DFT results

A (100) slab of rutile MoO2 (9.3 Å slab) was studied in LDA, where its average DOS within approximately ±0.2 eV of the Fermi level equals 0.708 states/eV per atom, its near-E_F spin polarization equals 6.68 % and its maximum spin magnetic moment on a single atom equals 0.779 μ_B.
Within r²SCAN, monoclinic ScTaO4 [Pc] is found to have a theoretical bandgap of 3.5 eV.
An isolated sheet of tetragonal MgSn3O4 [I4mm] (layer count 1) was studied in PBE0@PBE, where its theoretical minimum direct band gap equals 4.152 eV.
AlB2-type VB2 was studied in GGA-PBE, where its lattice constant a equals 2.996 Å, its lattice constant c equals 3.029 Å, its volumetric mass density equals 5.116 g/cc, its average nearest-neighbor distance equals 1.920 Å and its smallest interatomic separation equals 1.730 Å. Experimentally, VB2 (P6/mmm) has a = 2.998, c = 3.055 Å (C32 (AlB2 type)) and a density of 5.1 g/cm³ (hexagonal, theoretical density).
Fe2P-type Pd2Si was studied in r²SCAN (remark: doubtful: it includes the strain energy of another functional's geometry), where its E_form equals -0.7 eV atom⁻¹. As measured, Pd2Si (P-62m) has a formation enthalpy of -240 kJ/mol (298 K).
Within GGA-PBEsol, Hf2Zr2Si3GeO16 [P-4m2] is found to have an effective mass of electrons of 1.48 m_0.
trigonal Ru3Al2Si [P-3m1] was studied in GGA-PBEsol, where its E_form equals -0.7 eV atom⁻¹.
A (001) slab of tetragonal Ag4WO4 [I4/mmm] (4.8 Å slab) was studied in HSE06@PBE, where its theoretical minimum direct band gap equals 2.928 eV.
Within GGA-PBE, a (11-20) slab of rhombohedral Al4C2Si [R-3m] (3.6 Å slab) is found to have an average nearest-neighbor distance of 2.003 Å, a geometric slab thickness excluding atomic radii of 2.402 Å and a smallest interatomic separation of 1.913 Å.
Within LDA, rhombohedral perovskite LaAlO3 is found to have an E_form of -3.8 eV atom⁻¹. In experiments on LaAlO3 (R-3c), the formation enthalpy is -3588 kJ/mol for La2Al2O6 (298 K).
The (11-20) surface of Zn4SSe3 [R3m] (5.9 Å film) was studied in GGA-PBEsol, where its VBM depth below vacuum equals 5.7 eV.
A (100) film of Ga2O3 (about 12 Å thick) was studied in GGA-PBE, where its VBM depth below vacuum equals 6.9 eV.
orthorhombic Ti2SeS [Imm2] was studied in GGA-PBEsol, where its lattice constant a equals 3.296 Å, its cell parameter along the b axis equals 6.560 Å, its lattice constant c equals 5.711 Å, its volumetric mass density equals 5.561 g/cc, its average nearest-neighbor distance equals 2.496 Å and its smallest interatomic separation equals 2.492 Å.
trigonal InAlNSb [P3m1] was studied in r²SCAN, where its E_form equals -0.1 eV atom⁻¹.
Within PBE+D3, Te substituting for Br (next to 2 Cd) in CdMgBr2I2 [Pmm2] (25% Te) is found to have a total spin moment m_s of the cell of 1 μ_B and a maximum spin magnetic moment on a single atom of 0.817 μ_B.
Within HSE, tetragonal HfZrSi2S2 [P4mm] is found to have a theoretical E_LUMO − E_HOMO of 0.031 eV.
Within GGA-PBEsol, a neutral Fe-on-P antisite in FePI [Pmn21] (24-atom cell) (remark: doubtful) is found to have a total spin moment m_s of the cell of 3.001 μ_B.
An isolated sheet of trigonal MoSeTe [P3m1] (4 monolayers) was studied in LDA, where its cleavage energy E_cl equals 0.3 J/m².
Within GGA-PBE, orthorhombic PbSnSTe [Pmmn] is found to have an E_form of -0.4 eV atom⁻¹.
Within LDA, a neutral Se vacancy (VSe) in orthorhombic CdHgSeTe [Pmm2] (32-atom host supercell, chemical potentials taken from the elemental phases) is found to have a ΔE_f of 2.2 eV.
A (010) film of Ga2Se3 (about 12 Å thick, with S for the outermost Se) was studied in HSE06@PBE, where its VBM depth below vacuum equals 6.0 eV.
Within GGA-PBEsol, alpha-V2O5 [Pmmn] is found to have an E_form of -2.3 eV atom⁻¹. When it is measured, the formation enthalpy is -1600 kJ/mol (298 K).
A (11-20) slab of rhombohedral Co2PtNi2 [R3m] (5.1 Å slab) was studied in GGA-PBEsol, where its average DOS within approximately ±0.2 eV of the Fermi level equals 1.354 states/eV per atom, its near-E_F spin polarization equals -77.70 % and its maximum spin magnetic moment on a single atom equals 1.947 μ_B.
Within GGA-PBE, a (11-20) slab of trigonal SnGe2 [P3m1] (4.3 Å layer with hydrogen surface passivation) is found to have a VBM depth below vacuum of 5.0 eV.